crystal; case; functional; remark; result
amorphous HfO2 with 6.7 OH per nm²; "reaction O-H* + ZrCp(NMe2)3 → O-Zr(C5H5)(NMe2)2* + HNMe2 (ZrCp(NMe2)3 = (cyclopentadienyl)tris(dimethylamido)zirconium) at a full inhibitor layer of aniline (bound by aniline + OH* → C6H6N* + H2O; 4.2 per nm²), 1.19 nm² cell, gas at 10 Pa"; transition-state theory on rev-vdW-DF2//r2SCAN+rVV10; "not checked against measurements; a surface atom is drawn up, over an unknown barrier; from a constrained structure, not a true saddle; one patch of a glass that a learned potential made; with estimated vibrations"; "Arrhenius activation energy of the reaction from the adsorbed state (250 °C) 2.07 eV; log10 of the rate constant of the reaction from the adsorbed state in s⁻¹ (250 °C) -10.2; log10 of the reverse rate constant in s⁻¹ (250 °C) 11.5; log10 of the reaction probability per collision (250 °C) -24.0"
H/4H-SiC(0001) (one H on every first-layer Si); reaction Mo(PhEt)2 → Mo(PhEt)* + PhEt (Mo(PhEt)2 = bis(ethylbenzene)molybdenum), 10 Pa gas pressure, 0.98 nm² cell; transition-state theory on optB88-vdW//r2SCAN+rVV10; "r2SCAN+rVV10 missed its lab check on sticking probabilities; a lower path may exist; crowded by its periodic images; on the hexagonally stacked one of this polytype's two terraces"; "Arrhenius activation energy of the reaction from the adsorbed state (250 °C) 2.15 eV; log10 of the rate constant of the reaction from the adsorbed state in s⁻¹ (250 °C) -7.7"